Task: estimate the GFN1-xTB (tight binding) result for PbSi5C3Ge3 (space group #156).
Answer: DOS near EF (about ±0.4 eV) 0.111 states/eV per atom, Hill shear modulus 43.93 GPa, Hill Young's modulus EH 115.6 GPa, single-crystal elastic constant C11 166.7 GPa, single-crystal elastic constant C12 68.70 GPa and single-crystal elastic constant C13 63.37 GPa